Simulation summary

When P replacing O in rock-salt MgO (+1 charge state, S = 1, nearly D3d) is calculated with HSE06, the sum of Mg atomic spin populations is 0.25 electrons, the sum of O atomic spin populations is 0.58 electrons and the sum of P atomic spin populations is 1.17 electrons. When a pair made of Mg replacing Zn and the Zn vacancy in wurtzite ZnO (charge state 0, total spin 1, approximate point group C1) is calculated with HSE06, the sum of Mg atomic spin populations is 0.00 electrons, the sum of O atomic spin populations is 1.97 electrons and the sum of Zn atomic spin populations is 0.03 electrons.